At the HSE06 level, LaAcBa2O4I2 (Pm, monoclinic) (Amm2 ordering, 71% unlike pairs) shows an E_rel (reference: Amm2 ordering, 53% unlike pairs) of -11.16 meV/atom.